First-principles data

| formula | symmetry | theory | result |
|---|---|---|---|
| Cs2Ge2Hg3S8 | P-1, No. 2 | r²SCAN+rVV10 | nearest neighbours (Ge–S) 2.22 Å; nearest neighbours (Hg–S) 2.35 Å; nearest neighbours (Cs–S) 3.54 Å |
| MnO6Sr2W | P2_1/c, No. 14 | r²SCAN+U | nearest neighbours (W–O) 1.92 Å; nearest neighbours (Mn–O) 2.16 Å; nearest neighbours (Sr–O) 2.52 Å |
| Zn2ScSbO6 | R3 | r²SCAN | nearest neighbours (Sb–O) 1.98 Å; nearest neighbours (Zn–O) 1.99 Å; nearest neighbours (Sc–O) 2.07 Å |
| cubic perovskite CaCsF3 | Pm-3m, No. 221 | r²SCAN | nearest neighbours (Ca–F) 2.26 Å; nearest neighbours (Cs–F) 3.19 Å |